Crystal, Functional, Binding energy [eV], Base-10 logarithm of the threshold voltage drift in millivolts, Base-10 logarithm of the gate leakage current density in A·cm⁻², Decimal logarithm of the random telegraph signal noise in µV
F on a 3-fold site in a 3 nm HfO₂ film over a 1.45 nm SiO₂ interfacial layer with a −0.14 V dipole layer, "r²SCAN (Freysoldt)", 0.000, -0.473, -4.13, 2.27